Computed values

[HSE06] strontium orthosilicate (#70): volume = 15 Å³/atom
[vdW-DF-cx] Pt2IrS6 (#12), point defect V_{S}× (next to 3 Pt), 27-atom cell, from the pure elements (remark: doubtful: it includes the strain energy of another functional's geometry): formation energy = 2.1 eV
[HSE12] MgPt5Al2 (I4/mmm), (100) surface, 6.0 Å film (remark: doubtful): density of states within about 0.2 eV of the Fermi energy = 0.317 states/eV per atom
[r2SCAN+SOC] BaZn (P63/mmc), (10-10) surface, 12.0 Å film (remark: doubtful: it includes the strain energy of another functional's geometry): E_surf = 0.6 J m-2
[HSEsol] yttrium tantalate (#31), point defect Y_{Ta}×, 24-atom cell: calculated widest band gap in the vicinity of the Fermi level = 2.360 eV, calculated energy separation between the highest filled and lowest empty states = 1.777 eV, net spin magnetization integrated over the cell = 1.994 μ_B, maximum local spin moment = 0.654 μ_B; vs experiment: YTaO4 (phase not stated): optical gap 5.1 eV (undoped, absorption and luminescence spectra)
[r2SCAN+D3(BJ)+SOC] SnNbS3Se (#156), point defect As_{S} (site 6 of 6), 1 in 18: substitution energy = 1.5 eV
[PBEsol] GaIn2Te3 (#164), point defect Te_{Ga}×, 24-atom cell, from the pure elements (remark: doubtful): formation energy = 0.8 eV
[HSE06] Pd7GaAs2 (I4/mmm): density of states within about 0.2 eV of the Fermi energy = 0.258 states/eV per atom